Simulation summary

| Formula | Symmetry | Case | Theory | Result |
|---|---|---|---|---|
| MgGd3O | R-3m | Ca substituting for Mg, 1 in 6 | DFT-HSE06 | largest spin moment on one atom 7.178 μB |
| GaTi$_2$C MAX phase | P6$_3$/mmc | (10-10) facet, 7.9-Å-thick slab | DFT-HSE06 | calculated band gap 0.00 eV |
| Mn$_2$CdBr$_6$ | - | ultrathin sheet | HISS | ionization potential 8.03 eV |
| IrNiGe2Si2 | R-3m | Al substituting for Ge, 1 in 8 | DFT-r2SCAN | lattice constant a 3.987 Å; lattice constant c 19.82 Å; mean distance from the doped site to its 4 nearest neighbours 2.459 Å; change in volume per atom -0.379 % |